DFT results

LAK + Boltzmann transport with a constant relaxation time run on Ti-Be compound TiBe (No. 221), DFT-r2SCAN optimised crystal structure (remark: the same calculation in r2SCAN missed its lab check on Hall coefficients for a constant mean free path) finished: low-field ordinary Hall constant at 295 K (positive if hole-like) = 7.95 ×10⁻¹⁰ m³/C
r²SCAN with spin–orbit coupling + Boltzmann transport with a constant mean free path run on L12 Pt3Ga (No. 221), DFT-r2SCAN optimised crystal structure (remark: the same calculation in r2SCAN missed its lab check; the lattice has imaginary phonons at 295 K in one or more functionals) finished: low-field ordinary Hall constant at 295 K (positive if hole-like) = 1.57 ×10⁻¹⁰ m³/C
r²SCAN with spin–orbit coupling + Boltzmann transport with a constant mean free path run on Y-Cu-Sn compound Y3Cu4Sn4 (No. 71), r2SCAN-relaxed structure, a < b < c (remark: the same calculation in r2SCAN missed its lab check; so anisotropic that a polycrystal's value can lie far from the mean) finished: ordinary Hall coefficient R_0 at 295 K in a weak field parallel to a (negative for electron-like carriers) = 6.62 ×10⁻¹⁰ m³/C, initial slope dρ_H/dB of the ordinary Hall resistivity for B ∥ b at 295 K (negative if electron-like) = 10.9 ×10⁻¹⁰ m³/C, weak-field ordinary Hall constant at 295 K for a c-axis field (positive if hole-like) = 15.4 ×10⁻¹⁰ m³/C, orientationally averaged weak-field ordinary Hall coefficient at 295 K = 10.9 ×10⁻¹⁰ m³/C
PBEsol + Boltzmann transport with a constant mean free path run on I (No. 71), r2SCAN-relaxed structure, a < b < c (remark: the same calculation in r2SCAN missed its lab check; without dispersion, so weakly bound layers or chains may lie too far apart; the lattice has imaginary phonons at 295 K in one or more functionals; a component's sign depends on the scattering that is assumed; so anisotropic that a polycrystal's value can lie far from the mean; numerically unsure, as it hardly conducts in one direction) finished: ordinary Hall coefficient R_0 at 295 K in a weak field parallel to a (negative for electron-like carriers) = 14.1 ×10⁻¹⁰ m³/C, initial slope dρ_H/dB of the ordinary Hall resistivity for B ∥ b at 295 K (negative if electron-like) = 5.83 ×10⁻¹⁰ m³/C, weak-field ordinary Hall constant at 295 K for a c-axis field (positive if hole-like) = 2.36 ×10⁻¹⁰ m³/C, orientationally averaged weak-field ordinary Hall coefficient at 295 K = 7.44 ×10⁻¹⁰ m³/C